DFT results

Compound, Space group, Case, Theory, Result, experimental value
Mg₂TaN₃, C2/c, uniaxial [010] strain of +0.75%, DFT-HSE06, a-axis length 9.435 Å; b-axis lattice constant 6.199 Å; cell length c 5.660 Å; calculated density 6.145 g cm⁻³; average nearest-neighbour interatomic distance 2.007 Å; shortest N nearest-neighbour distance 1.918 Å, -
Bi2Sb2STe5, P2/m, -, HSE06+D3, a-axis length 7.358 Å; b-axis lattice constant 4.253 Å; cell length c 10.50 Å; calculated density 6.926 g cm⁻³; average nearest-neighbour interatomic distance 2.996 Å; angle between the a and c axes of the conventional cell 103.6 deg, -
C₁₀H₁₄MgN₄O₈, P1̄, (001) plane strained biaxially by -0.75%, HSE06+D3, a-axis length 5.216 Å; b-axis lattice constant 7.232 Å; cell length c 9.575 Å; calculated density 1.679 g cm⁻³; average nearest-neighbour interatomic distance 1.140 Å; shortest H nearest-neighbour distance 0.972 Å, -
Pb₃Sn₂SSe₄, R3m, (0001) plane strained biaxially by -3%, DFT-r2SCAN, a-axis length 4.166 Å; cell length c 54.23 Å; calculated density 7.376 g cm⁻³; average nearest-neighbour interatomic distance 2.986 Å; shortest Se nearest-neighbour distance 2.977 Å; distance from selenium to the furthest atom in its first coordination sphere 3.062 Å, -
Yb2O2S, P-3m1, -, DFT-HSE06, a-axis length 3.692 Å; cell length c 6.463 Å; calculated density 8.928 g cm⁻³; average nearest-neighbour interatomic distance 2.326 Å; shortest S nearest-neighbour distance 2.815 Å; distance from sulfur to the furthest atom in its first coordination sphere 2.815 Å, "a = 3.723, c = 6.503 Å (La2O3 type), density = 8.69 g/cm³ (X-ray)"
Zn₅STe₄, I4̄, -, DFT-HSE06, a-axis length 9.486 Å; cell length c 5.993 Å; calculated density 5.354 g cm⁻³; average nearest-neighbour interatomic distance 2.513 Å, -
Li₂InAlSSe₃, P1, -, DFT-HSE06, a-axis length 5.825 Å; b-axis lattice constant 5.882 Å; cell length c 6.890 Å; calculated density 3.710 g cm⁻³; average nearest-neighbour interatomic distance 2.386 Å, -
TaNb, I4₁/amd, -, DFT-r2SCAN, a-axis length 4.671 Å; cell length c 6.612 Å; calculated density 12.61 g cm⁻³; average nearest-neighbour interatomic distance 2.861 Å, -
NiPt₃O₈, P3̄m1, (0001) plane strained biaxially by +0.75%, r²SCAN+rVV10, a-axis length 6.141 Å; cell length c 4.068 Å; calculated density 9.649 g cm⁻³; average nearest-neighbour interatomic distance 1.963 Å; shortest Ni nearest-neighbour distance 1.921 Å; distance from nickel to the furthest atom in its first coordination sphere 1.921 Å, -
Ge₄STe₃, R3m, -, DFT-HSE06, a-axis length 8.199 Å; cell length c 10.87 Å; calculated density 5.553 g cm⁻³; average nearest-neighbour interatomic distance 2.625 Å; shortest Ge nearest-neighbour distance 2.457 Å; distance from germanium to the furthest atom in its first coordination sphere 3.193 Å, -
LuInSc₂Tl₄Se₈, C2/m, -, DFT-r2SCAN, a-axis length 13.93 Å; b-axis lattice constant 8.037 Å; cell length c 9.020 Å; calculated density 7.019 g cm⁻³; average nearest-neighbour interatomic distance 2.893 Å; angle between the a and c axes of the conventional cell 121.0 deg, -
barium magnesium fluoride, Cmcm, -, DFT-HSE06, a-axis length 4.164 Å; b-axis lattice constant 14.52 Å; cell length c 5.758 Å; calculated density 4.535 g cm⁻³; average nearest-neighbour interatomic distance 2.081 Å; shortest Ba nearest-neighbour distance 2.626 Å, BaMgF4 (Cmc21): density = 4.5 g/cm³